Simulation summary

Task: estimate the r2SCAN result for the potassium magnesium gallium fluoride KMg2GaF6 [R3m, No. 160].
Answer: ρ_calc 3.55 g cm⁻³, energy relative to competing phases 102 meV/atom and atomisation energy per atom 4.47 eV atom⁻¹

Q: What does r2SCAN give for KSb2F11 [P-1, No. 2]?
A: The electronic contribution to the dielectric constant from r2SCAN is 2.06.

Q: What does r2SCAN give for ThNi2Be2 intermetallic [I4/mmm, No. 139]?
A: The E_f is -0.26 eV atom⁻¹.

Task: estimate the PBEsol, at 300 K with vibrations result for the zinc gold rhodium oxide ZnAu2RhO4 [P2/m, No. 10].
Answer: atomic volume at 300 K with phonon contributions (PBEsol) 12.41 Å^3/atom